Formula; Space group; Case; Functional; Result
3R-CuAlO2; -; under uniaxial strain of +2% in the [0001] direction, other dimensions fixed; HSE; "average distance from each atom to its closest neighbor 1.905 Å; shortest Cu–neighbor distance in the first coordination shell 1.901 Å; maximum first-shell Cu–neighbour separation r_max 1.901 Å"
KGaBr6; No. 1; -; GW (G0W0 from r²SCAN); calculated energy gap 5.0 eV
BeFe2Si; No. 225; -; GGA-PBEsol; "mass density 6.482 g/cm^3; average distance from each atom to its closest neighbor 2.313 Å; cell length a 5.342 Å; mean Be-site bond distance (CN = 8) 2.313 Å"
PdPtNi6; P-6m2; spins alternating (0001) planes; BLYP; "N(E) within ~0.2 eV of EF 2.736 states/eV per atom; spin polarization around the Fermi energy -3.24 %; largest local magnetic moment (spin contribution) 0.291 Bohr magnetons"